When the gas-phase ligand exchange NbH3Cp2 + Al(CH3)3 → NbH2(CH3)Cp2 + AlH(CH3)2 is calculated with transition-state theory with Eckart tunneling on r2SCAN-D4//ωB97X-D3(BJ) (remark: not checked against measurements), the log10 of the bimolecular rate constant in cm³/(molecule·s) at 100 °C (high-pressure limit) is -30.7, the log10 of the bimolecular rate constant in cm³/(molecule·s) at 200 °C (high-pressure limit) is -27.5, the log10 of the bimolecular rate constant in cm³/(molecule·s) at 300 °C (high-pressure limit) is -25.4 and the log10 of the bimolecular rate constant in cm³/(molecule·s) at 400 °C (high-pressure limit) is -23.9. We ran r2SCAN on an O atom (bonded to 3 In and 1 Ga; 2.55 Å from the defect) at interstitial H (charge -1; as H on metal; nearest metals In at 1.9 Å, Zn at 2.1 Å, Ga at 2.1 Å, Zn at 2.3 Å and In at 3.1 Å) in am-InGaZnO4 (remark: not checked against measurements; a learned potential made the glass; usually not the lowest form at this charge; without the cell's charged background, about 0.2 eV higher per unit of positive charge; with the core hole its sign may differ) and found that its initial-state O 1s binding energy relative to the average for oxygen in the defect-free film is -0.16 eV and its O 1s BE shift (initial state only, same atom, defective minus pristine) is -0.23 eV. We ran r2SCAN on Rh (space group Fm-3m) (under a constant hydrostatic tension of 2 GPa, in tension along [111], other stresses relaxed, stress and strain counted from the hydrostatic state) (remark: run without spin, though a magnetic state lies lower at the highest stress; past the first instability in r2SCAN) and found that its enthalpy per atom at 10% tensile strain relative to zero strain is 152.3 meV atom⁻¹, its enthalpy per atom at 12.5% tensile strain relative to zero strain is 220.6 meV atom⁻¹, its enthalpy per atom at 15% tensile strain relative to zero strain is 293.9 meV atom⁻¹, its enthalpy per atom at 17.5% tensile strain relative to zero strain is 370.1 meV atom⁻¹, its enthalpy per atom at 20% tensile strain relative to zero strain is 447.7 meV atom⁻¹ and its enthalpy per atom at 22.5% tensile strain relative to zero strain is 525.1 meV atom⁻¹. When dicobalt hexacarbonyl tert-butylacetylene adsorbed on hydroxylated anatase TiO2(001), with 4.7 terminal OH per nm² (not dissociated, surface concentration 0.78E14 cm-2) is calculated with r2SCAN+rVV10 (remark: the real surface's reconstruction is left out), the q_ads (Bader, net) is -0.01 e and the adsorption-induced vacuum level shift is 0.00 eV. We ran r2SCAN+rVV10 on rescaled r2SCAN geometries on C_i in Ti2N (space group P42/mnm) (a further low-energy defect structure, 6 Ti adjacent to the C atom, which lies 1.78 Å from the closest ideal Ti site) (remark: not checked against measurements; the lowest interstitial has a host atom off its site, which may take a high barrier to reach) and found that its relative energy (above r2SCAN's most stable site, which has C next to 6 Ti, host N displaced off the lattice sites; without zero-point energy) is 0.08 eV. We ran PBE0-D3(BJ)//ωB97X-D3(BJ) on electron-impact ion-pair formation from gas-phase RuHCl2 giving RuHCl⁺ and Cl⁻ (remark: not checked against measurements) and found that its thermochemical onset at 0 K is 8.80 eV. When cyclopentadiene dehydrogenation (C5H6* → C5H5* + H*) on Co/Si-terminated CoSi2(110) is calculated with harmonic transition-state theory on optB88-vdW//rev-vdW-DF2 (remark: the same calculation in rev-vdW-DF2 missed its lab check on barriers), the log10 k_fwd (s⁻¹) at 200 °C is 4.5, the log10 k_fwd (s⁻¹) at 300 °C is 6.0, the log10 k_fwd (s⁻¹) at 400 °C is 7.0, the log10 of the reverse rate constant in s⁻¹ at 300 °C, per site at unit coverages is 7.2 and the log10 of the reactive sticking coefficient at 300 °C is -0.2. We ran CCSD(T)//ωB97X-D3(BJ) on the gas-phase dissociative ionization e⁻ + MoHF2 → MoF2 + H⁺ + 2 e⁻ (remark: not checked against measurements) and found that its thermochemical onset at 0 K is 16.28 eV. We ran r2SCAN-D4//ωB97X-D3(BJ) on the reaction AsH(SiH3)(g) → AsH(g) + SiH3(g) (remark: not checked against measurements) and found that its dissociation energy at 0 K is 2.53 eV. We ran r2SCAN on fcc Ir(100) coated with a thin Ta film made by melt-and-quench (layer coverage 26 nm⁻², mean over 2 configurations, surface supercell area 118 Å²) (remark: not checked against measurements; a learned potential made the layer; so thin a layer can crystallize, which makes the result depend on the cell; the samples are probably one ordered structure) and found that its k∥-conserving fraction of electron reflection is 0.63 and its interband reflection probability of electrons is 0.31. When the gas-phase ion-pair formation e⁻ + AlCl(AsH3) → Al(AsH3)⁺ + Cl⁻ + e⁻ is calculated with CCSD(T)//ωB97X-D3(BJ) (remark: not checked against measurements), the thermochemical onset at 0 K is 6.94 eV. We ran r2SCAN+rVV10 on vacancy–impurity complex Al_B–V_N in 2D h-BN (free-standing monolayer) and found that its q at E_F = E_VBM + E_g/2 is 0.00 e. We ran r2SCAN (VASP) on Se substituting for Ag at the (111) coherent twin boundary in Ag (space group Fm-3m) (remark: not checked against measurements) and found that its segregation energy at the site closest to the fault plane (negative = bound) is -0.026 eV. We ran scalar-relativistic LDA on an isolated pair of neutral Ne and Bi atoms (lowest electronic state found, relative to the separate atoms) (remark: not checked against measurements) and found that its interaction energy at a separation of 0.6 Å is 717.6 eV, its interaction energy at a separation of 0.7 Å is 425.7 eV and its interaction energy at a separation of 0.8 Å is 265.3 eV. We ran RPBE//rev-vdW-DF2 on the reaction AlH3(N(CH3)3)* → AlH3* + N(CH3)3* on Al-terminated θ-CuAl2(001) (remark: this method puts whole depositions too far uphill) and found that its energy of reaction with all species adsorbed separately is 0.35 eV. We ran ωB97M-V/SMD//B3LYP-D4 on Si–O bond cleavage in the silicon oxynitride cluster model Si(NH2)(OH)2-OSiH3 by HF together with H3O⁺ in aqueous solution (associative mechanism, 3 additional explicit waters, preformed etchant complex at 1 mol/L) (remark: this method missed its lab check) and found that its relative Gibbs energy of the pre-reactive complex (25 °C, separated reactants as zero) is -22.1 kJ mol⁻¹, its relative Gibbs energy of TS1 (Si-F formation, 25 °C, separated reactants taken as zero) is -5.6 kJ mol⁻¹, its Gibbs free energy of the intermediate (adduct) relative to the separated reactants at 25 °C is -56.8 kJ mol⁻¹, its ΔG_TS2 (Si-O breaking + H transfer, T = 25 °C, relative to the free reactants) is -12.7 kJ mol⁻¹ and its ΔG(separated reactants → product complex) at 25 °C is -33.2 kJ mol⁻¹. When the removal of one surface atom as SiF(g) on initially unpassivated, dimerized silicon (100) in the buckled p(2×2) structure, after adsorbing 5.1 fluorine atoms per nm² (1.18 nm² surface cell) is calculated with rev-vdW-DF2//r2SCAN+rVV10 (remark: not checked against measurements; an upper bound), the removal energy at the easiest site found, with any ligands taken from the surface is 5.45 eV. When an O vacancy (charge +1; the missing O was bonded to 3 Ga; nearest metals Ga at 2.0 Å, Ga at 2.0 Å, Ga at 2.4 Å, In at 3.4 Å and Ga at 3.7 Å) in amorphous In-Ga-O with In:Ga = 1:1 is calculated with HSE06 on r2SCAN geometries (remark: not checked against measurements; a learned potential made the glass; it may ionize in a larger cell; this form is never the stable one in HSE06), the standard deviation of the complete electron paramagnetic resonance line shape from hyperfine coupling to indium, gallium and hydrogen nuclei is 149.1 mT, the standard deviation of the complete electron paramagnetic resonance line shape from hyperfine coupling to all indium, gallium and hydrogen nuclei but the single largest contributor is 33.6 mT and the normalized participation ratio of the spin density (~180-atom cell) is 0.019. We ran ωB97X-D3(BJ) on the gas-phase reaction MoCl5 + Si(OH)2(OSiH3)2 → Mo(OSi(OH)(OSiH3)2)Cl4 + HCl (second reactant: a molecular model of a geminal silanol; surface modeled: silica) and found that its distance between the Mo and Cl atoms of the reacting bond in the first reactant is 2.28 Å, its Mo–Cl Mayer bond order in the first reactant (reacting bond) is 1.13, its first reactant's Hirshfeld charge on molybdenum is 0.65 e, its R_H–O (reacting bond in reactant 2) is 0.96 Å and its MBO(H–O) for the reacting bond in the second reactant is 0.93. When the gas-phase dissociative ionization e⁻ + ZnH(SiMe3) → Zn(SiMe3) + H⁺ + 2 e⁻ is calculated with PBE0-D3(BJ)//ωB97X-D3(BJ) (remark: not checked against measurements), the thermochemical onset at 0 K is 16.66 eV. When CaIrSn2 (space group Cmcm) (at the r2SCAN equilibrium geometry, lattice constants ordered a < c < b) is calculated with r2SCAN+SOC, the Fermi velocity averaged over the Fermi surface is 6.05 ×10⁵ m/s. We ran PBE0-D3(BJ)/SMD//B3LYP-D4 on the aqueous cleavage of the Sn-O bond of Sn(OH)3-OSn(OH)2CH3 (a cluster model of a tin-oxo resist) by HF (3 further explicit waters, etchant at 1 mol/L, a path on which the metal first binds the new group) (remark: this method missed its lab check; rough, as its top isn't a saddle; the metal has fewer neighbors than in many solids, so may react far more easily than its film; the metal may hold too few waters; ωB97M-V's barriers on metals are below measured ones; forms with a further bridge, which can be much lower, were left out) and found that its effective activation Gibbs energy at 25 °C (maximum rise above the lowest preceding minimum, reactants included) is 33.4 kJ mol⁻¹ and its log10 k (Eyring, per bond, k in s⁻¹, 25 °C, 1 M etchant) is 6.9. When the reaction O-H* + SiMe3(NMe2) → O-SiMe3* + HNMe2 (first ligand exchange) on hydroxylated monoclinic HfO2(001) surface with a bridging OH density of 7.6 nm⁻² (1.06 nm² surface cell) is calculated with HSE06-D3(BJ)//r2SCAN+rVV10 (remark: not checked against measurements), the precursor-state adsorption energy before reaction (negative = bound) is -1.07 eV, the net reaction energy including product desorption, from separated reactants to separated products is -1.18 eV, the reaction energy from separated reactants to adsorbed products, before desorption is -1.63 eV and the energy cost of desorbing the gaseous product from the surface is 0.44 eV. When a vacancy of C in 4H-SiC (space group P63mc) (4H polytype, charge +1, spin 1/2, on the quasi-cubic site of C, about Cs symmetry, nucleus: C with 4 Si at 1.85 to 1.90 Å, 1.85 Å from the atom with the most spin, mean of 2 alike) is calculated with PBEsol on HSE06 geometries, the A_iso(¹³C) is 20.4 MHz, the dipolar part of the ¹³C hyperfine interaction, (A∥ − A_iso)/2 is 3.07 MHz and the site spin magnetisation (Voronoi-cell integration) is 0.034 electrons.